monoclinic K2Na2Nd4Nb2O13 in C2/c, #15; r2SCAN (remark: 4f levels left out); gap slope with pressure: 15.7 meV/GPa; calculated gap slope with log volume: -1.37 eV; calculated least direct gap slope with log volume: -1.61 eV; hydrostatic bulk modulus: 87.2 GPa
trigonal Ba3In2WO9 in P-3m1, #164; r2SCAN; gap slope with pressure: -13.6 meV/GPa; calculated gap slope with log volume: 1.93 eV; calculated least direct gap slope with log volume: 1.91 eV; hydrostatic bulk modulus: 142 GPa
monoclinic SrNbSi2O7 in C2, #5; r2SCAN; gap slope with pressure: 2.8 meV/GPa; calculated gap slope with log volume: -0.39 eV; calculated least direct gap slope with log volume: 0.44 eV; log moment slope with log volume: 0.07; hydrostatic bulk modulus: 139 GPa
orthorhombic AgCrZrSe4 in Imma, #74; r2SCAN; gap slope with pressure: -34.8 meV/GPa; calculated gap slope with log volume: 2.34 eV; calculated least direct gap slope with log volume: 2.34 eV; log moment slope with log volume: 0.52; hydrostatic bulk modulus: 67.2 GPa
monoclinic InGa2MoO6 in C2/c, #15; r²SCAN+U; gap slope with pressure: 18.2 meV/GPa; calculated gap slope with log volume: -3.09 eV; calculated least direct gap slope with log volume: -2.59 eV; log moment slope with log volume: 0.10; hydrostatic bulk modulus: 170 GPa
BeSiSb2 in I-42d; r²SCAN+rVV10; gap slope with pressure: -29.7 meV/GPa; calculated gap slope with log volume: 1.91 eV; calculated least direct gap slope with log volume: 1.87 eV; hydrostatic bulk modulus: 64.3 GPa
Ce3ThO8 in Pm-3m; r2SCAN; gap slope with pressure: 15.3 meV/GPa; calculated gap slope with log volume: -2.94 eV; calculated least direct gap slope with log volume: -3.13 eV; hydrostatic bulk modulus: 193 GPa
tetragonal BaLa2MnSe5 in I4/mcm, #140; r²SCAN+rVV10; gap slope with pressure: -39.0 meV/GPa; calculated gap slope with log volume: 2.06 eV; calculated least direct gap slope with log volume: 1.95 eV; log moment slope with log volume: 0.10; hydrostatic bulk modulus: 52.9 GPa
V2O3F3 in P1; r²SCAN+U; gap slope with pressure: -11.6 meV/GPa; calculated gap slope with log volume: 0.26 eV; calculated least direct gap slope with log volume: 0.17 eV; log moment slope with log volume: 0.41; hydrostatic bulk modulus: 22.8 GPa
cubic rubidium hexafluorotitanate; r2SCAN; gap slope with pressure: 4.5 meV/GPa; calculated gap slope with log volume: -0.09 eV; calculated least direct gap slope with log volume: -0.12 eV; hydrostatic bulk modulus: 19.4 GPa
rhombohedral CsPt2Te3 in R-3m, #166; r²SCAN+rVV10; gap slope with pressure: -76.3 meV/GPa; calculated gap slope with log volume: 1.72 eV; calculated least direct gap slope with log volume: 1.72 eV; hydrostatic bulk modulus: 22.6 GPa
LiCa2C3H in P4/mbm; r2SCAN; gap slope with pressure: -0.8 meV/GPa; calculated gap slope with log volume: 0.06 eV; calculated least direct gap slope with log volume: -0.38 eV; hydrostatic bulk modulus: 78.8 GPa
monoclinic rubidium hexafluorocobaltate(III) in C2/m, #12; r²SCAN+U; gap slope with pressure: 2.0 meV/GPa; calculated gap slope with log volume: -0.07 eV; calculated least direct gap slope with log volume: -0.07 eV; log moment slope with log volume: 0.01; hydrostatic bulk modulus: 37.4 GPa
KCu2VSe4 in Ama2; r2SCAN; gap slope with pressure: -20.6 meV/GPa; calculated gap slope with log volume: 0.47 eV; calculated least direct gap slope with log volume: 0.30 eV; hydrostatic bulk modulus: 22.9 GPa
Co(AsF3)2(AsF6)2 in P21/c; r²SCAN+U+rVV10; gap slope with pressure: -21.5 meV/GPa; calculated gap slope with log volume: 0.43 eV; calculated least direct gap slope with log volume: 0.43 eV; log moment slope with log volume: 0.00; hydrostatic bulk modulus: 19.9 GPa
Y(HCO2)3 in R3m; r2SCAN; gap slope with pressure: -19.1 meV/GPa; calculated gap slope with log volume: 1.74 eV; calculated least direct gap slope with log volume: 1.74 eV; hydrostatic bulk modulus: 90.9 GPa